an As vacancy with added F near the interface of Al2O3 on cation-terminated In0.5Ga0.5As(001), 2.0 Å into the In0.5Ga0.5As from interface 1, the upper cation-terminated (001) face of In0.5Ga0.5As against Al2O3
functional: HISS
remark: one site in one model; not checked against measurements
Eb(F) at constant q = +2 (vs. free F atom, Eb > 0 means bound): 5.58 eV

an O vacancy with added F near the interface of monoclinic HfO2(001) on amorphous SiO2, 0.6 Å into the amorphous SiO2 from interface 1
functional: HSE06
remark: one site in one model; not checked against measurements
Eb(F) at constant q = +1 (vs. free F atom, Eb > 0 means bound): 6.70 eV
Eb(F) at constant q = 0 (vs. free F atom, Eb > 0 means bound): 4.71 eV
binding energy (positive if bound) relative to a free F atom (Fermi level at the VBM of monoclinic HfO2): 1.83 eV
binding energy (positive if bound) relative to a free F atom (Fermi level at mid-gap of monoclinic HfO2): 4.67 eV

an O vacancy with added F near the interface of amorphous Al2O3 on β-Ga2O3(-201), 1.0 Å into the amorphous Al2O3 from interface 2
functional: r²SCAN
remark: one site in one model; not checked against measurements
Eb(F) at constant q = +1 (vs. free F atom, Eb > 0 means bound): 7.61 eV

C_O accompanied by added F near the interface of an a-SiO2 layer on a-InGaZnO4 (model #2), a-InGaZnO4 side of interface 1, d = 3.7 Å
functional: r²SCAN
remark: one site in one model; includes a wider rearrangement of the stack; an unsure charge correction; not checked against measurements
Eb(F) at constant q = +4 (vs. free F atom, Eb > 0 means bound): 4.79 eV
F binding energy with EF at the valence band edge of a-InGaZnO4 (free-atom reference, positive = bound): 3.71 eV
energy gain on capture of a free F atom (positive if bound), Fermi level at the centre of the a-InGaZnO4 gap: 4.47 eV
Eb(F) at EF = EC of a-InGaZnO4 (vs. free F atom, Eb > 0 means bound): 5.22 eV

a Si dangling bond (backed by three N) with added F near the interface of Si3N4 on the polar faces of GaN, 5.1 Å into the amorphous Si3N4 from interface 2, the N face, (000-1), of GaN against Si3N4
functional: HSE06
remark: one site in one model; the site was built around H, so may be tight; a lower structure may be missing; not checked against measurements
Eb(F) at constant q = 0 (vs. free F atom, Eb > 0 means bound): 6.49 eV
binding energy relative to an isolated F atom (positive if bound) with the Fermi level at the valence band maximum of GaN: 4.89 eV
F binding energy Eb (free-atom reference, positive if bound, EF at GaN midgap): 6.49 eV
binding energy relative to an isolated F atom with the Fermi level at the conduction band minimum of GaN (positive = bound): 6.19 eV

arsenic vacancy with added fluorine near the interface of pseudomorphic In0.5Ga0.5As on InP(001), 0.8 angstroms inside the In0.5Ga0.5As from interface 1
functional: HSE06
remark: one site in one model; its depth differs with its charge; not checked against measurements
Eb(F) at constant q = 0 (vs. free F atom, Eb > 0 means bound): 5.17 eV
F binding energy Eb (free-atom reference, positive if bound, EF at In0.5Ga0.5As midgap): 4.74 eV
binding energy relative to an isolated F atom with the Fermi level at the conduction band minimum of In0.5Ga0.5As (positive = bound): 5.00 eV

tungsten on the gallium site with added fluorine near the interface of a-HfO2 on a-InGaZnO4, a-InGaZnO4 side of interface 1, d = 2.8 Å
functional: HSE06
remark: one site in one model; a lower state of another sort isn't counted; its depth differs with its charge; not checked against measurements
F binding energy with EF at the valence band edge of a-InGaZnO4 (free-atom reference, positive = bound): 1.40 eV
energy gain on capture of a free F atom (positive if bound), Fermi level at the centre of the a-InGaZnO4 gap: 2.72 eV
Eb(F) at EF = EC of a-InGaZnO4 (vs. free F atom, Eb > 0 means bound): 4.03 eV

indium dangling bond with two P neighbours and one O neighbour plus an added F atom, near a HfO2/InP(001) (In-terminated) interface, within InP at 1.0 Å from interface 2, formed by HfO2 and the lower InP(001) surface ending in a cation plane
functional: HISS
remark: one site in one model; the carrier is trapped on other atoms nearby; the site was built around H, so may be tight; a lower structure may be missing; not checked against measurements
Eb(F) at constant q = 0 (vs. free F atom, Eb > 0 means bound): 5.12 eV

C on Si's site with added F near the interface of nitrided SiO2 on the polar faces of 4H-SiC, Si-face 4H-SiC(0001)/nitrided SiO2 interface 1, 0.7 Å on the 4H-SiC side
functional: r²SCAN
remark: one site in one model; not checked against measurements
Eb(F) at constant q = +1 (vs. free F atom, Eb > 0 means bound): 6.11 eV
Eb(F) at constant q = 0 (vs. free F atom, Eb > 0 means bound): 5.01 eV
Eb(F) at constant q = -1 (vs. free F atom, Eb > 0 means bound): 6.41 eV
binding energy with respect to free atomic fluorine (positive when bound) for EF at the valence band edge of 4H-SiC: 6.11 eV
energy gain on capture of a neutral F atom from vacuum (Fermi level at the centre of the 4H-SiC gap, positive if exothermic): 5.25 eV
energy cost of removing the bound F as a free atom with EF at the conduction band edge of 4H-SiC: 6.41 eV

near-interface V_O plus F for SiO2 on Si(001) (interface model 2), in the silicon, 0.8 Å away from interface 1
functional: r²SCAN
remark: one site in one model; not checked against measurements
binding energy Eb with respect to a free F atom (EF at the Si VBM, Eb > 0 if bound): 4.49 eV
binding energy Eb with respect to a free F atom (EF at Si mid-gap, Eb > 0 if bound): 4.11 eV
BE relative to gas-phase atomic F (EC − EF = 0 in Si, positive = favorable binding): 4.33 eV

oxygen-vacancy–fluorine complex near the interface of an amorphous ZrO2 film on amorphous Al2O3, a-Al2O3 side of interface 1, d = 0.1 Å
functional: HSE06
remark: one site in one model; the defect moves or rebonds away from this site; a lower structure may be missing; includes a wider rearrangement of the stack; not checked against measurements
Eb(F) at constant q = +2 (vs. free F atom, Eb > 0 means bound): 1.49 eV
F binding energy with EF at the valence band edge of a-ZrO2 (free-atom reference, positive = bound): 2.31 eV
energy gain on capture of a free F atom (positive if bound), Fermi level at the centre of the a-ZrO2 gap: 3.62 eV

interfacial N dangling bond backed by three Ga, with F added, in Si3N4 on the polar faces of Al0.25Ga0.75N, distance from interface 2 1.0 Å, within Al0.25Ga0.75N, (000-1) N-face in contact with Si3N4
functional: HSE06
remark: one site in one model; the site was built around H, so may be tight; a lower structure may be missing; a nearby site is lower; a lower state of another sort isn't counted; not checked against measurements
Eb(F) at constant q = 0 (vs. free F atom, Eb > 0 means bound): 2.02 eV
binding energy relative to an isolated F atom (positive if bound) with the Fermi level at the valence band maximum of Al0.25Ga0.75N: 2.02 eV

an O vacancy with added F near the interface of SiO2 on the polar faces of GaN, 1.4 Å into the amorphous SiO2 from interface 2, the N face, (000-1), of GaN against SiO2
functional: HISS
remark: one site in one model; not checked against measurements
Eb(F) at constant q = +1 (vs. free F atom, Eb > 0 means bound): 6.55 eV
Eb(F) at constant q = 0 (vs. free F atom, Eb > 0 means bound): 3.78 eV

V_O–F complex near the HfO2/GaN(0001) interface, amorphous HfO2 on GaN(0001) (Ga face), interface no. 1, 0.8 Å from the interface into the HfO2
functional: r²SCAN
remark: one site in one model; includes a wider rearrangement of the stack; a lower structure may be missing; not checked against measurements
binding energy relative to an isolated F atom (positive if bound) with the Fermi level at the valence band maximum of GaN: 5.30 eV
F binding energy Eb (free-atom reference, positive if bound, EF at GaN midgap): 6.48 eV

V_O + F near the interface of o-Hf0.5Zr0.5O2(100) on amorphous Al2O3, a-Al2O3 side of interface 1, d = 0.0 Å
functional: HSE06
remark: one site in one model; a lower structure may be missing; not checked against measurements
binding energy (positive if bound) relative to a free F atom (Fermi level at the VBM of orthorhombic Hf0.5Zr0.5O2): 2.35 eV
binding energy (positive if bound) relative to a free F atom (Fermi level at mid-gap of orthorhombic Hf0.5Zr0.5O2): 5.13 eV

oxygen-vacancy–fluorine complex near the interface of an amorphous HfO2 film on amorphous Al2O3, a-Al2O3 side of interface 1, d = 0.9 Å
functional: HISS
remark: one site in one model; not checked against measurements
Eb(F) at constant q = +1 (vs. free F atom, Eb > 0 means bound): 7.61 eV
Eb(F) at EF = EC of a-HfO2 (vs. free F atom, Eb > 0 means bound): 5.30 eV